monoclinic Hf0.5Zr0.5O2, space group P21/c, doped with lead (3.12% of cation sites) and containing 1.56% compensating oxygen vacancies (zero external stress, random alloy modelled by one Zr16Hf15PbO63 SQS) was studied in HSE06 on r2SCAN+rVV10 geometries (remark: not checked against measurements), where its calculated bandgap energy (counting any defect levels) equals 4.09 eV.

Within HSE06 on r2SCAN+rVV10 geometries, polar orthorhombic (Pca21) Hf0.5Zr0.5O2 with Ge on 6.25% of the cation sites ((111) film at 0% biaxial strain, one quasi-random Hf15Zr15Ge2O64 cell, lowest unconstrained path found for polarization reversal in 32 formula units) (remark: the saddle is unconfirmed) is found to have a calculated bandgap energy (at the transition state) of 5.75 eV.